DFT results

formula & case & functional & remark & net Ru growth per cycle (100 °C) [atoms/nm²] \\
\hline
thermal ALD of Ru on Ru(0001) from RuO4, then HI, then H2 & doses: 10 Pa for 2 s then 100 Pa for 10 s then 100 Pa for 10 s, with 5 s purges & a mean-field microkinetic model on rev-vdW-DF2 (worse than guessing on published processes) & this model missed its lab check; no growth of Ru; that may be false, as this functional puts deposition too far uphill & 0.10 \\